Computed values

Task: estimate the r2SCAN+rVV10 result for Cu2O(100) with 5.6×10¹⁴ cm⁻² bridging OH (copper native oxide model) (surface cell area 1.43 nm²).
Answer: highest occupied level of the slab relative to vacuum -4.15 eV and slab CBM vs. vacuum -3.00 eV

Q: What does DFT (PBEsol) give for antipolar Pbca ZrO2 with cation-site fractions of 12.5% Mo and 6.25% compensating vacancies (σ = 0, single SQS configuration, Zr26Mo4O64) (remark: not checked against measurements)?
A: The relative energy with respect to the ferroelectric Pca2_1 phase is 15.1 meV per formula unit.

Task: estimate the transition-state theory on r2SCAN+rVV10 result for one CO molecule in a-SiO2 (1 OH per 6 Si, Si36O75H6 supercell) (remark: not checked against measurements; the glass is a bond-switching model; uncertain by an order of magnitude or more; a real film may be far more permeable; in some cells one of the path's saddles is unconfirmed, so the barrier may be too low, or what the saddle joins is unconfirmed, or the top is approximate, as no saddle converged).
Answer: log10 permeability in mol/(m s Pa) at 25 °C (dilute-gas limit, median of 5 cells) -25.8, log10 permeability in mol/(m s Pa) at 200 °C (dilute-gas limit, median of 5 cells) -21.7 and log10 permeability in mol/(m s Pa) at 400 °C (dilute-gas limit, median of 5 cells) -19.6

Q: What does r2SCAN+rVV10//rev-vdW-DF2 give for the dissociation of adsorbed CH2C into adsorbed CHC and H on O-precovered Ir(111) (7.8 O atoms per nm²) (supercell area of 1.03 nm²) (remark: not checked against measurements)?
A: The energy of reaction with all species adsorbed separately is 1.21 eV.